Simulation summary

When the reaction [C6H6N]* + Hf(NMe2)4 → NMe2* + [C6H6N]Hf(NMe2)3 (Hf(NMe2)4 = tetrakis(dimethylamido)hafnium) at a full inhibitor layer of aniline (bound by aniline + OH* → C6H6N* + H2O; 4.6 per nm²) on hydroxylated monoclinic HfO2(-111), with 2.3 terminal OH and 2.3 bridging OH per nm² (1.31 nm² cell) is calculated with HSE06-D3(BJ)//r2SCAN+rVV10 (remark: not checked against measurements; from a constrained structure, not a true saddle), the TS energy relative to separated reactants is 7.08 eV and the reaction barrier from the adsorbed state is 7.78 eV. We ran rev-vdW-DF2//r2SCAN+rVV10 on the reaction [C4H9S]* + Hf(NEtMe)4 → NEtMe* + [C4H9S]Hf(NEtMe)3 (Hf(NEtMe)4 = tetrakis(ethylmethylamido)hafnium) at a full inhibitor layer of butanethiol (bound by BuSH → C4H9S* + ½ H2; 6.1 per nm²) on bare tungsten(110) (cell footprint 1.48 nm²) (remark: not checked against measurements; an inhibitor lifts off the surface, over an unknown barrier; from a constrained structure, not a true saddle) and found that its TS energy relative to separated reactants is 9.25 eV and its reaction barrier from the adsorbed state is 9.76 eV. When the reaction CoCp2 → C10H9Co* + H* (by C-H scission; CoCp2 = bis(cyclopentadienyl)cobalt) at a full inhibitor layer of butanethiol (bound by BuSH → C4H9S* + ½ H2; 5.7 per nm²) on bare ruthenium(0001) (cell footprint 1.57 nm²) is calculated with optB88-vdW//r2SCAN+rVV10 (remark: not checked against measurements; a structure isn't fully relaxed; from a constrained structure, not a true saddle; the inhibitors move aside, over an unknown barrier), the TS energy relative to separated reactants is 4.52 eV, the reaction barrier from the adsorbed state is 5.27 eV and the increase in TS energy caused by the inhibitor, relative to the uninhibited surface, each at its best site is 5.81 eV.